First-principles data

ordered In0.5Al0.5P0.25As0.75 [#156] was studied in DFT (PBEsol), where its lowest optical phonon at the zone centre (negative if imaginary) equals 35.61 cm⁻¹, its mean lattice thermal conductivity at 300 K equals 12.42 W/(m K), its lattice thermal conductivity across the c axis at 300 K equals 14.60 W/(m K), its lattice thermal conductivity along the c axis at 300 K equals 8.051 W/(m K) and its mean lattice thermal conductivity at 300 K with a single isotope of each element equals 12.43 W/(m K).
LiC2O2 [#12] (ε_biax = +2% in the (010) plane, all other strains zero) was studied in r2SCAN meta-GGA, where its lowest optical phonon at the zone centre (negative if imaginary) equals 94.68 cm⁻¹.
NaSeO4 [#2] was studied in DFT (PBEsol), where its lowest optical phonon at the zone centre (negative if imaginary) equals 75.41 cm⁻¹, its mean electronic relative permittivity equals 2.692 and its long-wavelength refractive index (mean over directions) equals 1.641.
Within HSE06 hybrid DFT, CaYIr2Ga [#44] is found to have a lowest optical phonon at the zone centre (negative if imaginary) of 89.70 cm⁻¹.
RbLiPdF6 [#149] was studied in DFT (PBEsol), where its lowest optical phonon at the zone centre (negative if imaginary) equals 62.40 cm⁻¹, its mean electronic relative permittivity equals 2.311, its long-wavelength refractive index (mean over directions) equals 1.520 and its birefringence (extraordinary less ordinary index) equals -0.058.
Within HSE03, La2IrTe [#166] is found to have a lowest optical phonon at the zone centre (negative if imaginary) of 75.29 cm⁻¹.
ordered Mg0.375Cd0.125Zn0.5Se [#156] was studied in r2SCAN meta-GGA, where its lowest optical phonon at the zone centre (negative if imaginary) equals 22.40 cm⁻¹, its mean lattice thermal conductivity at 300 K equals 6.821 W/(m K), its lattice thermal conductivity across the c axis at 300 K equals 8.269 W/(m K), its lattice thermal conductivity along the c axis at 300 K equals 3.924 W/(m K) and its mean lattice thermal conductivity at 300 K with a single isotope of each element equals 7.151 W/(m K).
In4Au4BiSb3 [P-43m] was studied in MACE-MPA-0 (machine-learned potential), where its lowest optical phonon at the zone centre (negative if imaginary) equals 21.31 cm⁻¹.
Within r2SCAN+D3(BJ)-ATM, LaHfNbO6 [#163] (+1% biaxial strain parallel to (0001)) is found to have a lowest optical phonon at the zone centre (negative if imaginary) of 66.74 cm⁻¹, a mean electronic relative permittivity of 4.338, a long-wavelength refractive index (mean over directions) of 2.083 and a birefringence (extraordinary less ordinary index) of -0.198.
ordered Mg0.5Hg0.5Se [#115] (+1.2% biaxial strain parallel to (001)) was studied in WC, where its lowest optical phonon at the zone centre (negative if imaginary) equals 37.57 cm⁻¹.
Within r2SCAN meta-GGA, NiAs-type ScTe [P63/mmc] (+1% biaxial strain in the (11-20) plane) is found to have a lowest optical phonon at the zone centre (negative if imaginary) of 116.2 cm⁻¹.
Within DFT (PBEsol), wolframite-type scandium tantalate [#13] (-2% [100] uniaxial strain) is found to have a lowest optical phonon at the zone centre (negative if imaginary) of 113.0 cm⁻¹, a mean electronic relative permittivity of 5.109 and a long-wavelength refractive index (mean over directions) of 2.260.
SrPbFeBiO6 [F-43m] was studied in r2SCAN meta-GGA (remark: not the ground state; doubtful: the run may have ended in a false, metastable or unconverged electronic or spin state), where its lowest optical phonon at the zone centre (negative if imaginary) equals -158.2 cm⁻¹.
Within r2SCAN meta-GGA, SrLa2HfO6 [R-3] is found to have a lowest optical phonon at the zone centre (negative if imaginary) of 108.8 cm⁻¹, a mean electronic relative permittivity of 4.096, a long-wavelength refractive index (mean over directions) of 2.024 and a birefringence (extraordinary less ordinary index) of -0.050.
Within r2SCAN meta-GGA, Ti3Se [#63] (lattice fixed to that of Ti3S) is found to have a lowest optical phonon at the zone centre (negative if imaginary) of 110.1 cm⁻¹.
Ca6SnS8 [#225] was studied in HSE06 hybrid DFT, where its lowest optical phonon at the zone centre (negative if imaginary) equals 100.8 cm⁻¹.